Computed values

Q: What does HSE06 give for GaZr$_4$Si (I422, no. 97) (at 6 GPa)?
A: The density of states within about 0.2 eV of the Fermi energy is 0.577 states/eV per atom.

Q: What does r2SCAN give for CuFe$_3$O (Pm$\bar{3}$m, no. 221)?
A: The density of states within about 0.2 eV of the Fermi energy is 0.753 states/eV per atom, the spin polarisation near the Fermi level is -59.01 %, the VRH shear modulus G is 57.68 GPa, the isotropic Young's modulus in the Voigt–Reuss–Hill (VRH) scheme is 148.7 GPa, the C11 is 232.0 GPa and the C12 is 60.27 GPa.

Q: What does LDA give for Ti2CoRuSi2 (R3m)?
A: The density of states within about 0.2 eV of the Fermi energy is 0.712 states/eV per atom.

Task: estimate the r2SCAN result for anti-rutile dititanium nitride (+2.4% biaxial strain in the (110) plane).
Answer: density of states within about 0.2 eV of the Fermi energy 0.482 states/eV per atom, E$_{strain}$ 19.92 meV atom⁻¹ and mean in-plane stress (negative in compression) 10.52 GPa